First-principles data

| Compound | Symmetry | Functional | Result |
|---|---|---|---|
| Cs2AgF4 | Cmce | revPBE | formation energy from the elements -2.01 eV atom⁻¹ |
| jadarite (NaLiHSiB3O8) | - | DFT (LDA) | G (polycrystalline average) 38.7 GPa; polycrystalline Young's modulus E 96.0 GPa; Poisson's ratio (polycrystalline average) 0.242; elastic modulus C11 122 GPa; elastic modulus C12 33.0 GPa; elastic modulus C13 15.9 GPa |